Computed values

1. ordered Sn0.0625Si0.4375Ge0.5 in #8: r²SCAN hole mass (harmonic mean over directions) 0.138 m_e
2. GaB3N2P2 in #160: GFN1-xTB (tight binding) hole mass (harmonic mean over directions) 0.345 m_e
3. Rb3Ge3Br2ClI6 in #8, biaxial ε∥ = +0.75%, (001) plane: PBEsol hole mass (harmonic mean over directions) 0.068 m_e, energy relative to the unstrained cell 0.246 meV/atom, mean in-plane stress, positive in tension 0.169 GPa
4. ordered WS0.25Se1.75 in #156, biaxial ε∥ = +2.4%, (0001) plane: GFN1-xTB (tight binding) hole mass (harmonic mean over directions) 0.719 m_e, energy relative to the unstrained cell 13.05 meV/atom, mean in-plane stress, positive in tension 4.525 GPa
5. GaS, sheet: PW91 (remark: doubtful) hole mass (harmonic mean over directions) 3.123 m_e
6. Ga2PBr in R3m: PBE+D3(BJ) hole mass (harmonic mean over directions) 0.571 m_e, shear modulus (Hill average) 13.44 GPa, Young's modulus (Hill average) 34.48 GPa, elastic constant C11 76.88 GPa, elastic constant C12 24.29 GPa
7. LaNbO4 in #65, same cell size and shape as YNbO4: RPBE hole mass (harmonic mean over directions) 1.222 m_e
8. AlBiFe2O6 in #146, uniaxial [0001] strain of -1.5%: PBEsol hole mass (harmonic mean over directions) 1.574 m_e, largest spin moment on one atom 3.631 μB, energy relative to the unstrained cell 1.237 meV/atom, uniaxial stress, positive in tension -2.399 GPa
9. GeSe, sheet, both in-plane lattice constants changed by +1.5%: PW91 hole mass (harmonic mean over directions) 0.291 m_e
10. AgHgAsS3 in Cc, +1% biaxial strain in the (001) plane: PBE hole mass (harmonic mean over directions) 1.198 m_e, energy relative to the unstrained cell 0.872 meV/atom, mean in-plane stress, positive in tension 0.708 GPa
11. Be2ZnF6 in #21: PBEsol hole mass (harmonic mean over directions) 3.664 m_e
12. HfGe2SiO8 in #25: PBE (remark: doubtful) hole mass (harmonic mean over directions) 2.770 m_e
13. SnGeSi2O8 in #47: mBJ hole mass (harmonic mean over directions) 1.931 m_e
14. ordered Sn2.25Si0.75O4 in #21, biaxial ε∥ = +1.5%, (001) plane: r²SCAN+rVV10 (remark: doubtful) hole mass (harmonic mean over directions) 2.036 m_e
15. W3MoS6Se2 in #156, uniaxial [11-20] strain of +1.5%: GFN1-xTB (tight binding) hole mass (harmonic mean over directions) 0.699 m_e, energy relative to the unstrained cell 2.100 meV/atom, uniaxial stress, positive in tension 2.514 GPa
16. SbSBr in Pnma, -1.2% biaxial strain in the (100) plane: PBE+D3(BJ) hole mass (harmonic mean over directions) 0.653 m_e, energy relative to the unstrained cell 1.438 meV/atom, mean in-plane stress, positive in tension -0.714 GPa
17. InAlO3 in #194, +2% biaxial (0001) strain at constant perpendicular cell length: PBEsol hole mass (harmonic mean over directions) 1.420 m_e, energy relative to the unstrained cell 11.61 meV/atom, mean in-plane stress, positive in tension 8.122 GPa
18. SnO2 in C2/c: GLLB-SC (remark: doubtful) hole mass (harmonic mean over directions) 2.058 m_e
19. M'-LuTaO4 in P2/c, +1% uniaxial strain along [010]: PBEsol hole mass (harmonic mean over directions) 2.072 m_e, energy relative to the unstrained cell 0.300 meV/atom, uniaxial stress, positive in tension 1.085 GPa
20. diopside (CaMgSi2O6) in C2/c, -1% biaxial strain in the (001) plane: r²SCAN hole mass (harmonic mean over directions) 2.290 m_e, energy relative to the unstrained cell 2.036 meV/atom, mean in-plane stress, positive in tension -2.676 GPa
21. B-Ta2O5 in C2/c, at 4 GPa: r²SCAN (remark: doubtful) hole mass (harmonic mean over directions) 4.745 m_e
22. WSSe, sheet, uniaxial ε = +4% along the shortest lattice translation: WC hole mass (harmonic mean over directions) 2.032 m_e
23. α-Si3N4, biaxial ε∥ = +2.4%, (10-10) plane: r²SCAN (remark: doubtful) hole mass (harmonic mean over directions) 1.465 m_e
24. BaAl2ZrO6 in #123: PBEsol hole mass (harmonic mean over directions) 0.808 m_e
25. cubic BaCl2: LDA hole mass (harmonic mean over directions) 1.035 m_e
26. Ca2ZrSnO6 in #123: r²SCAN (remark: doubtful) hole mass (harmonic mean over directions) 1.189 m_e
27. LiAg3O2 in Ibam, +1% biaxial strain in the (001) plane: PBE hole mass (harmonic mean over directions) 0.592 m_e, energy relative to the unstrained cell 0.911 meV/atom, mean in-plane stress, positive in tension 1.161 GPa
28. SiO2 in I-4m2: PBEsol (remark: doubtful) hole mass (harmonic mean over directions) 2.041 m_e
29. C3Si2 in #160, biaxial ε∥ = +1.5%, (0001) plane: GFN1-xTB (tight binding) hole mass (harmonic mean over directions) 0.942 m_e
30. Ga2SeS in P63mc: PBEsol+D3(BJ) hole mass (harmonic mean over directions) 0.275 m_e
31. Sc7InN8 in P2/m: mBJ hole mass (harmonic mean over directions) 0.567 m_e
32. Si6GeC5 in #157, +2% biaxial (0001) strain at constant perpendicular cell length: PBE hole mass (harmonic mean over directions) 0.507 m_e, mean in-plane stress, positive in tension 8.621 GPa